Crystal & Space group & Method & Remark & Highest zone-center phonon [cm⁻¹] \\
\hline
IrLaCa$_2$ & Pnma & GGA-PBEsol & without LO-TO splitting & 214 \\
Rh$_5$Ru$_4$ & I4/mmm & GGA-PBEsol & without LO-TO splitting & 261 \\
AlIn$_2$NAs$_2$ & P3m1 & GGA-PBEsol & without LO-TO splitting & 498 \\
RuCr$_8$ & I4/mmm & GGA-PBEsol & without LO-TO splitting & 356 \\
RhTa$_5$ & Cmmm & PET-MAD-S 1.6 (machine-learned potential) & without LO-TO splitting & 169 \\
Sc$_3$PTe & P2$_1$/m & PET-MAD-S 1.6 (machine-learned potential) & without LO-TO splitting & 355 \\
CoPdCuSn & P3m1 & MACE-MPA-0 (machine-learned potential) & without LO-TO splitting & 234 \\
Ga$_3$FeMg$_2$ & Cmcm & GGA-PBEsol & without LO-TO splitting & 301 \\
Pd$_3$Pt$_5$ & P4/mmm & EAM (force field) & without LO-TO splitting & 188 \\
Mn$_5$WTi$_4$ & P4/mmm & GGA-PBEsol & without LO-TO splitting & 319 \\
InTa$_3$ & P4/mmm & GGA-PBEsol & without LO-TO splitting & 184 \\
NaH$_2$I & P2$_1$/m & DFT-LDA & without LO-TO splitting & 3953 \\
CoSc$_2$Mg & P4/mmm & GGA-PBEsol & without LO-TO splitting & 248 \\
Ga$_2$TeSe & Pnma & PET-OMat-S+D3(BJ) (machine-learned potential) & without LO-TO splitting & 287 \\
yttrium disulfide (YS$_2$) & P2$_1$/c & r²SCAN & without LO-TO splitting & 403 \\
ZnCu$_2$Br$_4$ & I$\bar{4}$2m & GGA-PBEsol & without LO-TO splitting & 209 \\